Computed values

AlBO3 [C2/c] was studied in a fit to the RPA's screening (on r2SCAN's bands), where its inverse range of the dielectric screening equals 1.58 Å⁻¹.

Within a fit to the RPA's screening (on r2SCAN's bands), Bi<sub>4</sub>As<sub>4</sub>O<sub>11</sub>S [P1, No. 1] is found to have an inverse range of the dielectric screening of 1.29 Å⁻¹.

Within a fit to the RPA's screening (on r2SCAN's bands), LiCa<sub>7</sub>Y<sub>2</sub>BiS<sub>4</sub>F<sub>16</sub> [I4mm, No. 107] is found to have an inverse range of the dielectric screening of 1.27 Å⁻¹.

Within a fit to the RPA's screening (on r2SCAN's bands), HgAsP<sub>3</sub> [P3m1, No. 156] is found to have an inverse range of the dielectric screening of 1.22 Å⁻¹.